{"compound": "CH9Cl2N5", "space_group": "P21/c", "method": "r2SCAN+rVV10 shifted to the HSE06 gap", "index of refraction at 589 nm along a principal axis tilted 38° from a": 1.65, "refractive index at 589 nm for light polarized along b": 1.70, "refractive index at 589 nm at 33° to the c axis": 1.71}
{"compound": "C2H8N10O2", "space_group": "P21/c", "method": "r2SCAN+rVV10 shifted to the HSE06 gap", "index of refraction at 589 nm along a principal axis tilted 26° from a": 1.53, "refractive index at 589 nm at 15° to the c axis": 1.99, "refractive index at 589 nm for light polarized along b": 2.00}
{"compound": "ScTaIr2Sb2 (scandium tantalum iridium antimonide)", "space_group": "Pmn21", "method": "r2SCAN shifted to the HSE06 gap", "refractive index n along [100] at λ = 589 nm": 4.44, "refractive index at 589 nm for light polarized along b": 4.45, "c-axis refractive index at 589 nm": 4.45}
{"compound": "O6Sb2TiZn", "space_group": "Pm", "method": "r2SCAN shifted to the HSE06 gap", "index of refraction at 589 nm along a principal axis tilted 39° from a": 2.13, "refractive index at 589 nm for light polarized along b": 2.26, "refractive index at 589 nm at 43° to the c axis": 2.29}
{"compound": "KAg2PSeS3", "space_group": "Cm", "method": "r2SCAN shifted to the HSE06 gap", "index of refraction at 589 nm along a principal axis tilted 15° from a": 2.37, "refractive index at 589 nm for light polarized along b": 2.54, "refractive index at 589 nm at 55° to the c axis": 2.56}
{"compound": "MgVF6 (magnesium vanadium fluoride)", "space_group": "C2/m", "method": "r2SCAN+U shifted to the HSE06 gap", "index of refraction at 589 nm along a principal axis tilted 48° from a": 1.53, "refractive index at 589 nm for light polarized along b": 1.55, "refractive index at 589 nm at 13° to the c axis": 1.55}
{"compound": "Ba2Ca2Bi2Se (barium calcium bismuth selenide)", "space_group": "I4/mmm", "method": "r2SCAN shifted to the HSE06 gap+SOC", "index of refraction at 589 nm for light polarized perpendicular to the c-axis": 3.27, "c-axis refractive index at 589 nm": 3.84}
{"compound": "C12H18Cl3NO2Si2Ti", "space_group": "P-1", "method": "r2SCAN+rVV10 shifted to the HSE06 gap", "refractive index at 589 nm at 51° to the c axis": 1.76, "index of refraction at 589 nm along a principal axis tilted 40° from a": 1.80, "refractive index at 589 nm in a direction 30° from the b axis": 1.84}
{"compound": "FKO6Te3", "space_group": "R-3", "method": "r2SCAN shifted to the HSE06 gap", "index of refraction at 589 nm for light polarized perpendicular to the c-axis": 2.09, "c-axis refractive index at 589 nm": 1.90}
{"compound": "LiLa5Si4ON10", "space_group": "P1", "method": "r2SCAN shifted to the HSE06 gap", "refractive index at 589 nm in a direction 50° from the b axis": 2.39, "refractive index at 589 nm at 39° to the c axis": 2.43, "index of refraction at 589 nm along a principal axis tilted 28° from a": 2.50}
{"compound": "Rb3TbSc2Se6", "space_group": "C2/m", "method": "r2SCAN+rVV10 shifted to the HSE06 gap", "refractive index at 589 nm normal to the ab plane": 2.39, "refractive index at 589 nm for light polarized along b": 2.60, "refractive index n along [100] at λ = 589 nm": 2.60}
{"compound": "Rb2TlBi", "space_group": "P21/m", "method": "r2SCAN shifted to the HSE06 gap+SOC", "refractive index at 589 nm for light polarized along b": 2.68, "refractive index at 589 nm at 40° to the c axis": 1.96, "index of refraction at 589 nm along a principal axis tilted 20° from a": 3.06}
{"compound": "Ba2Ti3O8 (barium titanium oxide)", "space_group": "C2/m", "method": "r2SCAN shifted to the HSE06 gap", "index of refraction at 589 nm along a principal axis tilted 4° from a": 2.04, "refractive index at 589 nm for light polarized along b": 2.14, "index of refraction at 589 nm almost perpendicular to the ab-plane": 2.17}
{"compound": "ordered Sr0.5Ca0.5CO3", "space_group": "C2/c", "method": "r2SCAN shifted to the HSE06 gap", "refractive index at 589 nm at 29° to the c axis": 1.53, "refractive index at 589 nm for light polarized along b": 1.70, "index of refraction at 589 nm along a principal axis tilted 49° from a": 1.70}
{"compound": "Li2PbHgF8", "space_group": "C2/m", "method": "r2SCAN shifted to the HSE06 gap", "refractive index at 589 nm for light polarized along b": 1.55, "c-axis refractive index at 589 nm": 1.62, "refractive index n along [100] at λ = 589 nm": 1.66}
{"compound": "Na4Au2BiSb (sodium gold bismuth antimonide)", "space_group": "Amm2", "method": "r2SCAN+rVV10 shifted to the HSE06 gap", "refractive index n along [100] at λ = 589 nm": 2.94, "refractive index at 589 nm for light polarized along b": 3.46, "c-axis refractive index at 589 nm": 4.61}